Sc3MgGa2 (P4/mmm) by r2SCAN → interband ε2 (3 eV) 13, interband ε2 (5 eV) 8.8
SrCu2Zn10 (Fmmm) by r2SCAN → interband ε2 (0.5 eV) 132, interband ε2 (0.75 eV) 79, interband ε2 (1 eV) 43, interband ε2 (1.25 eV) 30, interband ε2 (1.5 eV) 25, interband ε2 (2 eV) 23
Sr2MgAg4In3 (P-4m2) by r2SCAN → interband ε2 (3 eV) 5.3, interband ε2 (5 eV) 3.9
Sr3Ir4Ge4 (Immm) by r2SCAN → interband ε2 (3 eV) 9.8, interband ε2 (5 eV) 4.9
La2BiS (R-3m) by r2SCAN+rVV10 → interband ε2 (0.5 eV) 13, interband ε2 (0.75 eV) 14, interband ε2 (1 eV) 8.2, interband ε2 (1.25 eV) 6.4, interband ε2 (1.5 eV) 6.7, interband ε2 (2 eV) 5.3
La4SbSeS2 (P2/m) by r2SCAN+rVV10 → interband ε2 (3 eV) 5.6, interband ε2 (5 eV) 6.0
La2Ir2Sn (C2/c) by r2SCAN → interband ε2 (3 eV) 17, interband ε2 (5 eV) 8.9
La2CoInGa (P4/mmm) by r2SCAN → interband ε2 (0.5 eV) 76, interband ε2 (0.75 eV) 54, interband ε2 (1 eV) 44, interband ε2 (1.25 eV) 36, interband ε2 (1.5 eV) 25, interband ε2 (2 eV) 16
Au4In3 (I4/mmm) by r2SCAN → interband ε2 (0.5 eV) 116, interband ε2 (0.75 eV) 112, interband ε2 (1 eV) 68, interband ε2 (1.25 eV) 36, interband ε2 (1.5 eV) 29, interband ε2 (2 eV) 21
Y4Pd2O (P21/m) by r2SCAN → interband ε2 (0.5 eV) 68, interband ε2 (0.75 eV) 42, interband ε2 (1 eV) 29, interband ε2 (1.25 eV) 23, interband ε2 (1.5 eV) 16, interband ε2 (2 eV) 8.7
Zr2Cu5Al (Pbam) by r2SCAN → interband ε2 (3 eV) 13, interband ε2 (5 eV) 7.8
TiNbB2 (Amm2) by r2SCAN → interband ε2 (3 eV) 16, interband ε2 (5 eV) 11
Ni3Cu2 (R-3m) by r2SCAN → interband ε2 (0.5 eV) 64, interband ε2 (0.75 eV) 41, interband ε2 (1 eV) 30, interband ε2 (1.25 eV) 27, interband ε2 (1.5 eV) 23, interband ε2 (2 eV) 18
Mg3Ga4Al4 (Immm) by r2SCAN → interband ε2 (3 eV) 17, interband ε2 (5 eV) 3.1
RhAuBi2 (P-3m1) by r2SCAN → interband ε2 (0.5 eV) 44, interband ε2 (0.75 eV) 40, interband ε2 (1 eV) 37, interband ε2 (1.25 eV) 30, interband ε2 (1.5 eV) 33, interband ε2 (2 eV) 25
Mg3Ni4As4 (Immm) by r2SCAN → interband ε2 (3 eV) 14, interband ε2 (5 eV) 10
Ag3Ga2 (Pnma) by r2SCAN → interband ε2 (3 eV) 6.3, interband ε2 (5 eV) 3.6
GaOsO4 (I41md) by r2SCAN → interband ε2 (3 eV) 2.5, interband ε2 (5 eV) 2.5
YCo2B2C (I4/mmm) by r2SCAN → interband ε2 (0.5 eV) 23, interband ε2 (0.75 eV) 40, interband ε2 (1 eV) 30, interband ε2 (1.25 eV) 34, interband ε2 (1.5 eV) 29, interband ε2 (2 eV) 26
Li2Pr2Ge3 (Cmcm) by r2SCAN → interband ε2 (0.5 eV) 36, interband ε2 (0.75 eV) 25, interband ε2 (1 eV) 18, interband ε2 (1.25 eV) 15, interband ε2 (1.5 eV) 15, interband ε2 (2 eV) 20
CaRhPdAs2 (I-4m2) by r2SCAN → interband ε2 (3 eV) 11, interband ε2 (5 eV) 5.8
MgIrPdIn (F-43m) by r2SCAN → interband ε2 (0.5 eV) 54, interband ε2 (0.75 eV) 36, interband ε2 (1 eV) 25, interband ε2 (1.25 eV) 18, interband ε2 (1.5 eV) 15, interband ε2 (2 eV) 13
ReOBr4 (I4/m) by r2SCAN+rVV10 → interband ε2 (0.5 eV) 7.6, interband ε2 (0.75 eV) 4.2, interband ε2 (1 eV) 9.8, interband ε2 (1.25 eV) 12, interband ε2 (1.5 eV) 11, interband ε2 (2 eV) 15
CaZnGe2 (P21/m) by r2SCAN → interband ε2 (0.5 eV) 33, interband ε2 (0.75 eV) 20, interband ε2 (1 eV) 17, interband ε2 (1.25 eV) 15, interband ε2 (1.5 eV) 13, interband ε2 (2 eV) 13
TiTaW3 (Cm) by r2SCAN → interband ε2 (3 eV) 18, interband ε2 (5 eV) 20
MgVFe4 (F-43m) by r2SCAN → interband ε2 (0.5 eV) 41, interband ε2 (0.75 eV) 77, interband ε2 (1 eV) 52, interband ε2 (1.25 eV) 45, interband ε2 (1.5 eV) 25, interband ε2 (2 eV) 24
Y2MgRu (P4/mmm) by r2SCAN → interband ε2 (0.5 eV) 65, interband ε2 (0.75 eV) 24, interband ε2 (1 eV) 32, interband ε2 (1.25 eV) 23, interband ε2 (1.5 eV) 19, interband ε2 (2 eV) 21
NiCrCl6 (P-31m) by r2SCAN+U+rVV10 → interband ε2 (0.5 eV) 4.2, interband ε2 (0.75 eV) 2.6, interband ε2 (1 eV) 1.7, interband ε2 (1.25 eV) 0.72, interband ε2 (1.5 eV) 1.2, interband ε2 (2 eV) 0.57
4H hexagonal perovskite barium rhodate by r2SCAN → interband ε2 (0.5 eV) 10, interband ε2 (0.75 eV) 5.4, interband ε2 (1 eV) 2.8, interband ε2 (1.25 eV) 1.7, interband ε2 (1.5 eV) 1.9, interband ε2 (2 eV) 2.5
Ti4Ta2NbMo2 (P-1) by r2SCAN → interband ε2 (3 eV) 19, interband ε2 (5 eV) 13
Hf2Ta2Pd (I4/mmm) by r2SCAN → interband ε2 (0.5 eV) 77, interband ε2 (0.75 eV) 60, interband ε2 (1 eV) 44, interband ε2 (1.25 eV) 29, interband ε2 (1.5 eV) 25, interband ε2 (2 eV) 22
Y2Pd3PtSi4 (P-4m2) by r2SCAN → interband ε2 (3 eV) 9.0, interband ε2 (5 eV) 7.3